Simulation summary

1. TiNiZnAl (#216): r²SCAN ⟨q_Bader⟩(Ti) 1.29 e, ⟨q_Bader⟩(Ni) -1.59 e, ⟨q_Bader⟩(Zn) -1.00 e, ⟨q_Bader⟩(Al) 1.30 e
2. SrPtGa2Ge (#44): r²SCAN ⟨q_Bader⟩(Sr) 1.38 e, ⟨q_Bader⟩(Pt) -1.13 e, ⟨q_Bader⟩(Ga) 0.09 e, ⟨q_Bader⟩(Ge) -0.43 e